Computed values

## famatinite (Cu₃SbS₄), Si on the S site (SiS), 1 in 16
PBEsol results
electronic DOS in a window of about ±0.4 eV centered on the Fermi energy: 0.362 states/eV per atom

## Co₇Ti₄Ge₆ (space group Im3̄m, cubic)
HSE12s results
electronic DOS in a window of about ±0.4 eV centered on the Fermi energy: 0.788 states/eV per atom

## Al₂Cu₄NiTi (space group Pmmm, orthorhombic), Ge on the Al site (GeAl) (next to 2 Al, 8 Cu and 2 Ti), under +1% of biaxial strain in the (010) plane ({100} on the underlying tetragonal axes), 12.5% Ge
HSE06 results
electronic DOS in a window of about ±0.4 eV centered on the Fermi energy: 0.408 states/eV per atom

## ScLuMgB₆ (space group P6̄m2, hexagonal)
AM05 results
electronic DOS in a window of about ±0.4 eV centered on the Fermi energy: 0.255 states/eV per atom

## Nb5Mo4Cu (space group P4/mmm), neutral Cu-on-Mo antisite (8-fold site), 40-atom cell
PBEsol results
electronic DOS in a window of about ±0.4 eV centered on the Fermi energy: 0.793 states/eV per atom

## ZrTa5Mo6 (space group C2/m)
r2SCAN+SOC results
electronic DOS in a window of about ±0.4 eV centered on the Fermi energy: 0.899 states/eV per atom

## AlB2-type scandium diboride, Mo on the Sc site (MoSc), 1 in 18
r2SCAN results
electronic DOS in a window of about ±0.4 eV centered on the Fermi energy: 0.250 states/eV per atom

## GaAl5 (space group P-3m1), neutral Ga-on-Al antisite (site 1 of 3), 24-atom cell
SCAN results
electronic DOS in a window of about ±0.4 eV centered on the Fermi energy: 0.391 states/eV per atom

## InPd (space group Pm3̄m, cubic), Cd on the Pd site (CdPd), 1 in 16
r2SCAN results
electronic DOS in a window of about ±0.4 eV centered on the Fermi energy: 0.314 states/eV per atom

## AlTaZrC (space group P6₃mc, hexagonal), O on the C site (OC), 12.5% O
LDA results
electronic DOS in a window of about ±0.4 eV centered on the Fermi energy: 0.345 states/eV per atom

## C14 TaCo2 (space group P63/mmc), Zn substituting for Co (site 1 of 2), 1 in 24
r2SCAN results
electronic DOS in a window of about ±0.4 eV centered on the Fermi energy: 1.192 states/eV per atom
spin polarization around the Fermi energy: -13.89 %
total spin moment per cell: 36.93 μB
largest single-site spin moment (m_max): 1.676 μB

## Ga₅RuSc (space group P4/mmm, tetragonal), Lu on the Sc site (LuSc), 1 in 4
HSE06 results
electronic DOS in a window of about ±0.4 eV centered on the Fermi energy: 0.300 states/eV per atom